First-principles data

Compound, Symmetry, System, Functional, Result
Sc₂O₃, C2/m, "ε_[001] = -1.2%, uniaxial", rigid-ion Morse (force field), energy difference ΔE with respect to the unstrained lattice 1.394 meV per atom; σ_uniaxial (tensile > 0) -3.043 GPa
Sc₃GaO₆, R3, biaxially strained by +3% in the (112̄0) plane, PBEsol, energy difference ΔE with respect to the unstrained lattice 16.01 meV per atom; mean in-plane stress σ∥ (positive = tensile) 7.654 GPa
GaAl3O6, R3, -1.5% biaxial strain in the (0001) plane, MACE-MPA-0 (machine-learned potential), energy difference ΔE with respect to the unstrained lattice 6.684 meV per atom; mean in-plane stress σ∥ (positive = tensile) -8.065 GPa
alpha-Ga₂O₃, -, "ε_[0001] = -2%, uniaxial", GFN1-xTB (tight binding), energy difference ΔE with respect to the unstrained lattice 2.427 meV per atom; σ_uniaxial (tensile > 0) -3.753 GPa